Within LDA, MgPb$_{3}$Se$_{4}$ (#221) is found to have a volume per atom of 26.0 A^3/atom.
ordered Sn$_{0.5}$Si$_{0.5}$O$_{2}$ (#109) was studied in PET-OMAD-S (machine-learned potential), where its Θ$_{D}$ (elastic) equals 630.1 K.